Calculated properties

- AsP7 (P1): vdW-DF2 volume per atom 23.4 Å³/atom
- CrB-type YGe (Cmcm), -3.6% uniaxial strain along [100], other dimensions held: hybrid DFT (HSE06) (remark: without LO-TO splitting) ω_max(Γ) 225 cm⁻¹
- LiFeF4 (Cmmm), +0.8% uniaxial strain along [100]: LDA+U calculated band gap 2.83 eV
- PdAuIn2 (P4/mmm), at 5 GPa: DFT (r2SCAN) (remark: without LO-TO splitting) ω_max(Γ) 164 cm⁻¹